Computed values

## Sr3Al2S6 (strontium aluminum sulfide) in I4/mmm, no. 139
LAK results
hole mass (harmonic mean over directions): 0.547 m_e

## Cs3RbNa4Se2Te2 in I4mm, no. 107
LMBJ results
hole mass (harmonic mean over directions): 1.436 m_e

## Pt2P3N in P21
PBEsol results
remark: doubtful: the gap is so narrow that the bands may be inverted
hole mass (harmonic mean over directions): 0.239 m_e

## Sr2Ca4Te3Se3 in C2/m, no. 12
MS0 results
hole mass (harmonic mean over directions): 0.437 m_e
energy of mixing from SrCa2Te3 and SrCa2Se3 in the Immm structure: 25.43 meV/atom

## Ga4AlP5 (gallium aluminum phosphide) in R3m, no. 160
r2SCAN+rVV10 results
hole mass (harmonic mean over directions): 0.250 m_e

## Ca2LaTaO6 (calcium lanthanum tantalum oxide) in R-3, no. 148
r²SCAN results
hole mass (harmonic mean over directions): 2.870 m_e

## Cs5AuS2Se in P4/mmm, no. 123
HSE06 results
hole mass (harmonic mean over directions): 1.290 m_e

## Cd2Zn4S2TeSe3 in C2, no. 5
GLLB-SC results
hole mass (harmonic mean over directions): 0.303 m_e

## SrCaS2 (strontium calcium sulfide) in R-3m, no. 166
PBEsol results
hole mass (harmonic mean over directions): 0.486 m_e
shear modulus (Hill average): 37.61 GPa
Young's modulus (Hill average): 92.54 GPa
elastic constant C11: 103.9 GPa
elastic constant C12: 29.71 GPa

## HgMg3SeTe3 in P3m1, no. 156
r²SCAN results
hole mass (harmonic mean over directions): 0.271 m_e

## KSeAsS in Cc
PBEsol results
hole mass (harmonic mean over directions): 1.240 m_e

## MgZnSeTe in Cc, no. 9
PBEsol+D3(BJ) results
hole mass (harmonic mean over directions): 0.356 m_e

## Mg2Al2S3Te2 in P-3m1
mTASK results
hole mass (harmonic mean over directions): 0.387 m_e

## In4Ga3P7 (indium gallium phosphide) in R3m, no. 160
PBEsol results
hole mass (harmonic mean over directions): 0.159 m_e
shear modulus (Hill average): 38.20 GPa
Young's modulus (Hill average): 97.43 GPa
elastic constant C11: 127.8 GPa
elastic constant C12: 45.21 GPa

## HfZrN2O in I4mm, no. 107
PBEsol results
remark: doubtful
hole mass (harmonic mean over directions): 0.581 m_e

## Hf3S4Se2 in Cm, no. 8
TASK results
hole mass (harmonic mean over directions): 0.393 m_e

## Sr2AuO2F in R-3m, no. 166
PBEsol results
remark: doubtful
hole mass (harmonic mean over directions): 5.209 m_e

## Mg2Sb2S4BrCl in Cm
SCAN results
hole mass (harmonic mean over directions): 2.087 m_e
energy of mixing from MgSbS2Br and MgSbS2Cl in the C2/m structure: -1.253 meV/atom

## ScAl4N5 in I-4m2
SCAN results
remark: doubtful
hole mass (harmonic mean over directions): 1.320 m_e

## Fr2LuInI6 (francium lutetium indium iodide) in Fm-3m, no. 225
SOGGA11 results
hole mass (harmonic mean over directions): 2.851 m_e
elastic constant C11: 0.17 GPa
elastic constant C12: 7.62 GPa
elastic constant C44: 3.98 GPa

## Ag2HgSiS3Se in Cm, no. 8
r2SCAN+D3(BJ)-ATM results
hole mass (harmonic mean over directions): 0.939 m_e

## Ag3TaSe2Te2 in Cmm2, no. 35
r²SCAN results
hole mass (harmonic mean over directions): 0.521 m_e

## As2OSe2 in C2/m
AK13 results
hole mass (harmonic mean over directions): 0.767 m_e

## Ca3MgPAsI2 in Pm, no. 6
HISS+SOC results
hole mass (harmonic mean over directions): 0.570 m_e
energy of mixing from Ca4PAsI2 and Mg4PAsI2 in the P2/m structure: -20.53 meV/atom